We ran DFT-PBEsol on Ca2AlSbO6 (C2/m) and found that its formation energy per atom is -2.6 eV atom⁻¹.

When MnHgS2 (P3m1) is calculated with PBEsol+DMFT, the maximum dynamically screened moment of a d shell in the paramagnetic state is 4.574 μB and the largest instantaneous d-shell magnetic moment is 4.613 μB.

We ran PET-MAD-S 1.6 (machine-learned potential) on ordered BaAl2Si1.5Ge0.5 (P-4m2) and found that its bulk modulus B is 62 GPa.

When Cu4TiTe3S (Cm) is calculated with DFT-r2SCAN, the hole effective mass m_h* harmonically averaged over directions is 0.664 mₑ, the ω_max(Γ) of the simulation cell is 389.9 cm-1 and the excess enthalpy over a mechanical mixture of I-42m Cu4TiS4 and I-42m Cu4TiTe4 is 16.35 meV per atom.

We ran DFT-r2SCAN on ordered Mg0.5Cd0.5Ga2O4 (F-43m) and found that its calculated bandgap energy is 3.0 eV.

When TaWSe3Te (P3m1) ([0001]–[1-100] shear strain: +1.5%) is calculated with HSE06+D3(BJ), the near-Fermi-level density of states (DOS, window half-width ≈ 0.2 eV) is 0.430 states/eV per atom, the strain energy per atom is 0.332 meV per atom and the shearing stress (τ) is 0.352 GPa.

We ran r2SCAN+D3(BJ) on β-GaS (P63/mmc) (+2.4% shear strain between [1-100] and [0001]) and found that its strain energy per atom is 0.364 meV per atom and its shearing stress (τ) is 0.221 GPa.

We ran DFT-r2SCAN on BaLaAgS3 (Cmcm) (uniaxial strain ε = -3% along [001]) and found that its strain energy per atom is 5.818 meV per atom and its applied uniaxial stress (σ > 0 for tension) is -2.386 GPa.

We ran optB86b-vdW on NbPt2 (I4/mmm) and found that its minimum optical phonon frequency ω_min at the Γ point (imaginary modes negative) is 109.6 cm-1.

We ran DFT-PBEsol on MgZn5Se6 (P3m1) and found that its formation energy per atom is -0.7 eV atom⁻¹.

When MgCd3Zn3Te7 (R3m) is calculated with DFT-PBEsol, the elastic Debye temperature θ_D is 183.9 K.

When SrSnF6 (R-3m) is calculated with PET-MAD-S 1.6+D3(BJ) (machine-learned potential) (remark: without LO-TO splitting), the highest optical phonon frequency at Γ is 604 cm-1.